[PBEsol on HSE06 geometries] zinc-blende GaP in F-43m, Cr on Ga's site, charge 0, spin 3/2, about C3v symmetry, nucleus: P with 4 Ga at 2.36 to 2.37 Å, 5.93 Å from the atom with the most spin, mean of 6 alike (remark: the isotropic part lacks core polarization; in a test radical the isotropic part was over 25% off the all-electron value): A_iso(³¹P) = 0.02 MHz, dipolar ³¹P hyperfine coupling T (A∥ = A_iso + 2T) = -1.26 MHz
[r2SCAN on HSE06 geometries] hafnon (HfSiO4), phosphorus-vacancy pair (P_{Si}–V_{Si}), charge 0, spin 1/2, about C1 symmetry, nucleus: P with 4 O at 1.54 to 1.55 Å, part of the defect, 4.4 Å from the atom with the most spin (remark: the isotropic part lacks core polarization): A_iso(³¹P) = -0.35 MHz, dipolar ³¹P hyperfine coupling T (A∥ = A_iso + 2T) = 0.44 MHz
[r2SCAN on HSE06 geometries] wurtzite GaN in #186, beryllium-phosphorus pair (Be_{Ga}–P_{N}), charge 0, spin 1/2, about Cs symmetry, nucleus: P with 3 Ga at 2.24 to 2.25 Å and 1 Be at 2.25 Å, part of the defect and with the most spin (remark: the isotropic part lacks core polarization): A_iso(³¹P) = 290 MHz, dipolar ³¹P hyperfine coupling T (A∥ = A_iso + 2T) = 178 MHz
[DD-PBE0 on HSE06 geometries] zircon (ZrSiO4), phosphorus-vacancy pair (P_{Si}–V_{Si}), charge 0, spin 1/2, about Cs symmetry, nucleus: P with 4 O at 1.53 to 1.55 Å, part of the defect, 3.4 Å from the atom with the most spin (remark: the isotropic part lacks core polarization): A_iso(³¹P) = -0.07 MHz, dipolar ³¹P hyperfine coupling T (A∥ = A_iso + 2T) = 0.75 MHz